monoclinic HfO$_{2}$, Nb–F complex (NbHf–FO), charge +1, spin 1/2, on the O site with 3 Hf at a mean 2.08 Å, about C1 symmetry, nucleus: Hf with 7 O at 2.03 to 2.28 Å, 3.35 Å from the atom with the most spin / HSE (remark: hardly checked against measurements for such a metal; the isotropic part lacks core polarization) / ¹⁷⁷Hf isotropic hyperfine parameter a$_{iso}$: 10.5 MHz / ¹⁷⁷Hf anisotropic hyperfine parameter b (A∥ = a + 2b): 0.51 MHz